Calculated properties

compound  system  method  remark  base-10 logarithm of the per-bond Eyring rate in s⁻¹ at 80 °C and an etchant concentration of 1 mol L⁻¹
HF attack on an In(OH)₂(H₂O)-PH₂ cluster representing InP with In–P bond rupture in aqueous medium  1 explicit waters added, 1 mol/L etchant, incoming group attaches to the metal first  LC-ωPBE-D3(BJ)/SMD//B3LYP-D4  this method missed its lab check; the change with temperature is unreliable; the metal has fewer neighbors than in many solids, so may react far more easily than its film; the metal may hold too few waters; ωB97M-V's barriers on metals are below measured ones  1.3